Formula & Case & Functional & Remark & Ga-69 isotropic HFCC [MHz] & ⁶⁹Ga hyperfine tensor eigenvalue closest to zero [MHz] & ⁶⁹Ga hyperfine principal value (intermediate in magnitude) [MHz] & ⁶⁹Ga hyperfine tensor eigenvalue of greatest magnitude [MHz] \\
\hline
In-Ga-Zn oxide (amorphous, 3:2:1 metal atomic ratio) & Ga atom (neighbours O at 1.82, 1.82 and 1.87 Å; nearest metal In at 3.20 Å; 1.78 Å from the defect) with the most spin in its sphere at an O vacancy (charge +1; the missing O was bonded to 1 In and 2 Ga; nearest metals Ga at 1.8 Å, Ga at 2.1 Å, In at 2.6 Å, Ga at 3.3 Å and Zn at 3.6 Å) & HSE06 on r2SCAN geometries & not checked against measurements; a learned potential made the glass; it may ionize in a larger cell; this method's Ga and In couplings were 30 to 70% too small in two measured radicals; the isotropic part lacks core polarization; this form is never the stable one in HSE06 & 1682 & 1620 & 1621 & 1805 \\